Simulation summary

| Compound | Case | Functional | Remark | Result |
|---|---|---|---|---|
| CNH adsorbed on Al-terminated γ-TiAl(110) | - | optB88-vdW//rev-vdW-DF2 | the same calculation in rev-vdW-DF2 missed its lab check | ΔE$_{form}$ with CH$_4$, NH$_3$ and H$_2$ gases as the energy reference 1.09 eV |
| diamond (carbon) | H at an interstitial site next to Mg at a substitutional site, charge -1, atom: Mg with 1 H at 1.56 Å and 10 C at 1.78 to 2.51 Å, part of the defect | PBEsol ΔSCF on r2SCAN geometries | such values missed their lab check, which had only other elements; the frozen core may make Mg's shifts 10 to 20% too large | Mg 2p binding energy minus that of magnesium substituting for carbon in charge state -2 2.52 eV |
| H abstraction from adsorbed cyclo[C(CH$_2$CH$_3$)(SiH)CHCHCHCH] giving adsorbed cyclo[C(CH$_2$CH$_3$)(Si)CHCHCHCH] and adsorbed H on Ru/Si-terminated CsCl-type RuSi(110) | - | rev-vdW-DF2 | - | Si–H distance in the transition state, breaking bond 3.32 Å; magnitude of the TS imaginary frequency with the slab atoms held fixed 174 cm-1; net adsorbate charge at the transition state from Bader analysis -0.16 e; ZPE difference between transition state and initial state -0.11 eV |
| unpassivated silicon (100) in the p(2×2) tilted-dimer structure | Si atom (in C2H6ClSi; bonded to 2 C and Cl, and to Si of the surface) of reacted SiMe2Cl2 (split into C2H6ClSi (on Si) and Cl (on Si)), surface concentration Γ = 0.85 nm⁻² | r2SCAN ΔSCF on r2SCAN+rVV10 geometries | not checked against measurements; other products may be lower | core-level Si 2p3/2 binding-energy shift (relative to Si bonded to 2 C and 2 Cl in gaseous SiMe2Cl2) -2.27 eV; initial-state part of the Si 2p3/2 shift (relative to Si bonded to 2 C and 2 Cl in gaseous SiMe2Cl2) -0.23 eV; final-state (screening) part of the Si 2p3/2 shift (relative to Si bonded to 2 C and 2 Cl in gaseous SiMe2Cl2) -2.04 eV |
| Ta_Hf point defect in suspended monolayer 1T-HfSe$_2$ | - | HSE06 | - | highest accessible stable charge state q 1 e; minimum stable charge state -1 e |
| reaction tmeda* → CH3N(CH3)CH2CHN(CH3)CH3* + H* on Ni(111) | tmeda: tetramethylethylenediamine | RPBE//rev-vdW-DF2 | - | E$_{TS}$ relative to the gas-phase reactant 0.98 eV |
| gas-phase bond cleavage in AlClBr$_2$⁻ yielding AlClBr + Br⁻ | - | ωB97M-V//ωB97X-D3(BJ) | not checked against measurements | 0 K dissociation energy 2.35 eV |
| dried non-crystalline SiO$_2$ with strained, surface-exposed Si and free OH at an areal density of 1.4 nm⁻² | surface O atom (bonded to Si, and to Si of the adsorbate; 0.8 Å below the adsorbate-free surface's top heavy atom) beside reacted Si(nPr)Cl3 (split into C3H7Cl2Si (on O) and Cl (on Si)), surface concentration Γ = 0.69 nm⁻² | r2SCAN ΔSCF on r2SCAN+rVV10 geometries | its lab check passed, but had no case like this; one small patch, and a learned potential made the glass; the surface is metastable, as it has a lower form; other products may be lower | O 1s core-level binding energy (CLBE, from the surface's pre-adsorption vacuum level, aligned to one measured peak) 538.01 eV; ΔE$_B$(O 1s) relative to the substrate line -0.16 eV; ΔBE_initial(O 1s) vs. substrate peak 0.04 eV; final-state term of ΔE$_B$(O 1s) relative to the substrate peak -0.20 eV |